First-principles data

Ba2 Bi1 O6 Y1 (#148) was studied in r²SCAN, where its formation energy equals -2.67 eV per atom. Fe1 O4 Pb1 (#13) was studied in HSE, where its sizes of the largest moments within atomic spheres (Fe) equals 3.30 μB. Within r2SCAN+U, Co2 O10 P3 (#2) is found to have a theoretical band gap of 0.51 eV. HfIrPdIn (F-43m) was studied in r²SCAN, where its formation energy equals -0.73 eV per atom.